Computed values

Si: the Si(001) surface with 2 Br and 1 H added, and 2 Si removed, structure 24d6bf by PBEsol -> ΔE vs. initial structure 0.04 eV